r2SCAN+rVV10 gives Ac$_{8}$O$_{3}$Sn$_{4}$ (#25) an atomic volume of 31 Å^3/atom.
HSE06 gives AsCdGaTe (#160) an atomic volume of 29 Å^3/atom.
HSE06 gives AgAuCuTe$_{6}$Y$_{3}$ (#143) an atomic volume of 30 Å^3/atom.
r2SCAN predicts that O$_{8}$TaTi$_{3}$ (#115) has an atomic volume of 12 Å^3/atom.
r2SCAN predicts that ThPt (Cmcm) has an atomic volume of 25 Å^3/atom.
r2SCAN predicts that NiCu5Be2 (P4/mmm) has an atomic volume of 10 Å^3/atom.
PBEsol predicts that Co$_{2}$PdSn$_{4}$ (#166) has an atomic volume of 18 Å^3/atom.
r2SCAN+rVV10 predicts that Ag$_{2}$CdMg$_{2}$Te$_{4}$ (#12) has an atomic volume of 27 Å^3/atom.